α-lithium alanate [P21/c]
functional: the RPA on two polymorphs (on r2SCAN's orbitals)
energy above the other polymorph in the random phase approximation: 11 meV per atom